Formula, Symmetry, System, experimental value, Method, Remark, Surface energy per unit area [J/m²]
ordered Sn0.5Si0.5O2, "I41/amd, tetragonal", "(110) facet, 4.6 Å film", -, rigid-ion Morse (force field), -, 2.1
Cu2P2Zr, "P-3m1, trigonal", "(0001) facet, 12.2 Å film", -, revPBE, doubtful: it includes the strain energy of another functional's geometry, 0.6
ordered In0.75Al0.25N, "P3m1, trigonal", "(11-20) facet, 8.6 Å film", -, DFT (PBE), doubtful: it includes the strain energy of another functional's geometry, 1.2
SiO2, Cc, "(010) surface, 8.8 Å film", "SiO2 (amorphous): mean surface energy = 0.259 J/m² (296 K, surface enthalpy, dried precipitated silica gel, heat of solution calorimetry)", BLYP+D3(BJ), doubtful: it includes the strain energy of another functional's geometry, 1.8
FeNi2, P2/m, "(001) surface, 12.1 Å film", -, EAM (force field), -, 1.7
O2SZn3, "Imm2, orthorhombic", "(100) facet, 5.2 Å film", -, DFT (PBE), -, 0.6
BiSr2, "I4/mmm, tetragonal", "(100) facet, 10.1 Å film", -, PBE+D3, doubtful: it includes the strain energy of another functional's geometry, 0.6
FeMoNiPt, "P4mm, tetragonal", "(110) facet, 7.6 Å film", -, PET-OMat-S (machine-learned potential), -, 2.3
Bi4ClO4P, "C2/m, monoclinic", "(010) facet, 7.8 Å film", -, DFT (PBE), -, 0.4
GaZr2, "I4/mcm, tetragonal", "(101) facet, 10.5 Å film", -, DFT (PBEsol), -, 1.9
ordered Ba0.5Sr0.5O, "R-3m, rhombohedral", "(11-20) facet, 3.8 Å film", -, PET-OMat-S+D3(BJ) (machine-learned potential), -, 0.8
CCrMoN, "P3m1, trigonal", "(11-20) facet, 8.4 Å film", -, MACE-MPA-0 (machine-learned potential), -, 2.2
Al3As2Sb, "P3m1, trigonal", "(11-20) facet, 8.3 Å film", -, DFT (PBE), -, 0.6
AuCoGeSi, "Pmn21, orthorhombic", "(100) facet, 5.4 Å film", -, MACE-MPA-0 (machine-learned potential), -, 1.0
SZr, "P4/nmm, tetragonal", "(110) facet, 7.7 Å film", -, DFT (PBE), -, 0.6
BiNbTe4, Imma, "(110) surface, 8.5 Å film", -, SevenNet-l3i5+D3(BJ) (machine-learned potential), -, 0.3